First-principles data

According to GGA-PBEsol, Os2AlInO8 [P-1, #2] (remark: doubtful) has a mixing energy relative to OsAlO4 and OsInO4 in the P21/c structure of 18.90 meV per atom.